We ran ωB97X-D3(BJ) on an intermediate of the gas-phase protolysis Pt(CH3)3Cp + HBr → Pt(CH3)2CpBr + CH4 (singlet state, with the old Pt-C and the new H-C as its only reacting bonds) and found that its Pt-C internuclear distance for the bond broken in going from reactants to products is 2.49 angstrom, its Pt-C MBO (bond broken on reaction) is 0.37, its H-Br internuclear distance for the bond broken in going from reactants to products is 2.47 angstrom, its H-Br MBO (bond broken on reaction) is 0.15, its Pt-Br bond distance (bond that forms during the reaction) is 3.51 angstrom and its MBO of the Pt–Br bond that forms in the reaction is 0.20. When the gas-phase protolysis Pt(CH3)2(cod) + CH3SH → Pt(CH3S)(CH3)(cod) + CH4 (cod: 1,5-cyclooctadiene) is calculated with ωB97X-D3(BJ), the first reactant's reacting Pt–C bond length is 2.06 angstrom, the MBO of the reacting Pt–C bond in reactant 1 is 0.93, the Hirshfeld partial charge on the Pt atom of the first reactant is 0.36 e, the H–S interatomic distance for the bond undergoing reaction in the second reactant is 1.34 angstrom and the Mayer bond index for the H-S bond that reacts in the second reactant is 0.98. We ran ωB97X-D3(BJ) on Pt(CH3)Cl(CO)2 + HCl → PtCl2(CO)2 + CH4 (gas-phase protonolysis) and found that its first reactant's reacting Pt–C bond length is 2.07 angstrom, its MBO of the reacting Pt–C bond in reactant 1 is 0.87, its Hirshfeld partial charge on the Pt atom of the first reactant is 0.30 e, its H–Cl interatomic distance for the bond undergoing reaction in the second reactant is 1.28 angstrom and its Mayer bond index for the H-Cl bond that reacts in the second reactant is 0.99. When the product complex of the gas-phase protolysis Pt(CH3)3Cp + HI → Pt(CH3)3I + CpH (spin multiplicity 1) is calculated with ωB97X-D3(BJ), the Pt-C internuclear distance for the bond broken in going from reactants to products is 2.52 angstrom, the Pt-C MBO (bond broken on reaction) is 0.46, the H-I internuclear distance for the bond broken in going from reactants to products is 5.35 angstrom, the H-I MBO (bond broken on reaction) is 0.00, the Pt-I bond distance (bond that forms during the reaction) is 2.66 angstrom and the MBO of the Pt–I bond that forms in the reaction is 0.71. We ran ωB97X-D3(BJ) on PtH(CH3)(CO)2 + H2 → PtH2(CO)2 + CH4 (gas-phase protonolysis) and found that its first reactant's reacting Pt–C bond length is 2.09 angstrom, its MBO of the reacting Pt–C bond in reactant 1 is 0.86, its Hirshfeld partial charge on the Pt atom of the first reactant is 0.19 e, its hydrogen-hydrogen internuclear separation in the reacting bond of the second reactant is 0.76 angstrom and its Mayer bond order (MBO) of the second reactant's reacting H–H bond is 1.00. When the transition state of the gas-phase ligand exchange Pt(CH3)2(cod) + SiCl4 → Pt(CH3)(cod)Cl + SiCl3CH3 (singlet path; cod: 1,5-cyclooctadiene) is calculated with ωB97X-D3(BJ), the distance between the Pt and C atoms of the bond being broken is 2.44 angstrom, the MBO of the breaking Pt–C bond is 0.29, the distance between the Si and Cl atoms of the bond being broken is 2.36 angstrom, the MBO of the breaking Si–Cl bond is 0.72, the length of the forming Pt–Cl bond is 3.46 angstrom and the Mayer bond order of the forming Pt-Cl bond is 0.16.